Formula	Space group	System	Functional	Volume [Å³ per atom]
rhombohedral Sc4InAl2N7	R3m	-	PET-OMat-S (machine-learned potential)	10.9
trigonal InGaAsSb	P3m1	-	DFT (PBEsol)	28.5
trigonal Pd2Te2SeS	P3m1	P3m1 ordering, 50% unlike pairs	PBE+D3(BJ)	20.5
PbBi5	P-62m	at 1.5 GPa	MACE-MPA-0 (machine-learned potential)	30.9